crystal; system; functional; remark; binding energy offset of the titanium 2p3/2 photoemission peak from the substrate's own peak [eV]
fluorinated anatase TiO2(101), with 5.2 terminal F and 5.2 bridging F per nm²; "surface Ti atom (bonded to 2 F and 4 O, and to N of the adsorbate; 1.3 Å below the adsorbate-free surface's top heavy atom) beside intact adsorbed pyridine, coverage 0.86 per nm²"; PBEsol ΔSCF on r2SCAN+rVV10 geometries; "its lab check passed, but had no case like this; less sure, as electrons probably drifted into a level that the hole pulls down; less sure for a transition metal in a compound"; 0.55